First-principles data

When an O atom (bonded to 2 In, 1 Ga and 1 Zn; 3.42 Å from the defect) at interstitial H (charge +1; as a hydroxyl; nearest metals Ga at 2.3 Å, In at 2.6 Å, Ga at 2.6 Å, Zn at 2.7 Å and Ga at 2.9 Å) in non-crystalline InGaZnO₄ is calculated with HSE06 on r2SCAN geometries (remark: such values missed their lab check; a learned potential made the glass), the C_Q(¹⁷O) is 2.18 MHz.